Simulation summary

compound & symmetry & system & theory & result \\
\hline
CoNiAs & F-43m & - & PBEsol & electronic DOS in a window of about ±0.2 eV centered on the Fermi energy 0.781 states/eV per atom; mean Fermi velocity ⟨v$_F$⟩ 3.146 10⁵ m/s; Hill-averaged shear modulus G$_H$ 42.57 GPa; Hill-averaged Young's modulus 118.8 GPa; second-order elastic constant C$_{11}$ 212.9 GPa; second-order elastic constant C$_{12}$ 178.6 GPa \\
orthorhombic Pd5 Sn1 & Cmmm & (010) facet, 11.4-Å-thick slab & r2SCAN & electronic DOS in a window of about ±0.2 eV centered on the Fermi energy 0.818 states/eV per atom \\
rhombohedral Mg1 Sr1 Zn2 & R$\bar{3}$m & (11$\bar{2}$0) facet, 6.9-Å-thick slab & LDA & electronic DOS in a window of about ±0.2 eV centered on the Fermi energy 0.798 states/eV per atom \\
tetragonal Al3 Pt1 Ru2 & P4/mmm & - & r2SCAN & electronic DOS in a window of about ±0.2 eV centered on the Fermi energy 0.406 states/eV per atom \\
hexagonal Pd2 Si1 Y1 & P6$_3$/mmc & (10$\bar{1}$0) facet, 14.7-Å-thick slab & r²SCAN+D3(BJ)-ATM & electronic DOS in a window of about ±0.2 eV centered on the Fermi energy 0.447 states/eV per atom \\
WMoPt4 & P4/mmm & (110) surface, 3.9 Å film & SCAN+rVV10 & electronic DOS in a window of about ±0.2 eV centered on the Fermi energy 1.051 states/eV per atom \\
Pd3Ag & P63/mmc & (0001) surface, 9.1 Å film & PBEsol & electronic DOS in a window of about ±0.2 eV centered on the Fermi energy 1.291 states/eV per atom \\
monoclinic Ca2 Ge1 Rh1 Sn1 & C2/m & (010) facet, 6.6-Å-thick slab & HSEsol & electronic DOS in a window of about ±0.2 eV centered on the Fermi energy 0.464 states/eV per atom \\